DFT results

transition state of the gas-phase protolysis Ta((CH3)3CN)(N(CH3)2)3 + N2H4 → Ta((CH3)3CN)(N(CH3)2)2(NH2NH) + HN(CH3)2, singlet path / ωB97X-D3(BJ) / length of the Ta-N bond being cleaved: 2.26 Å / Ta-N Mayer bond order (breaking bond): 0.55 / length of the H-N bond being cleaved: 1.19 Å / H-N Mayer bond order (breaking bond): 0.57 / Ta-N distance (forming bond): 2.28 Å / forming-bond Ta-N Mayer BO: 0.73